Simulation summary

When the reaction Hf(NH3)CpCl2* → Hf(NH3)CpCl* + Cl* on Hf/N-terminated HfN(100) is calculated with rev-vdW-DF2 (remark: this method puts whole depositions too far uphill; the program warned about an electronic state), the ΔE of reaction with adsorbates at infinite separation is 0.03 eV.
We ran rev-vdW-DF2 on dissociation of adsorbed SiH$_{2}$CH$_{2}$CHCH$_{2}$ into adsorbed SiHCH$_{2}$CHCH$_{2}$ and an adsorbed H atom on Si-terminated MnP-type RhSi(011) (axes b < a < c) (remark: not checked against measurements) and found that its ΔE of reaction with adsorbates at infinite separation is -0.19 eV.